{"compound": "amorphous InGaZnO4 quenched at 3 K/ps", "system": "O atom (bonded to 2 Ga and 2 Zn; 2.68 Å from the defect) at an O vacancy holding one H (charge +1; as H on metal; the missing O was bonded to 1 In and 2 Ga; nearest metals Ga at 1.5 Å, Ga at 2.0 Å, In at 2.5 Å, In at 3.2 Å and Ga at 3.6 Å)", "method": "LAK on r2SCAN geometries", "remark": "such values missed their lab check; a learned potential made the glass; includes a lasting rearrangement of the glass", "C_Q(¹⁷O) [MHz]": -2.43}